Computed values

compound; symmetry; theory; remark; mixing enthalpy with respect to P42/mnm SiO2 and P42/mnm HfO2 [meV/atom]
HfSiO4; I41md; LAK; doubtful: it includes the strain energy of another functional's geometry; 182.6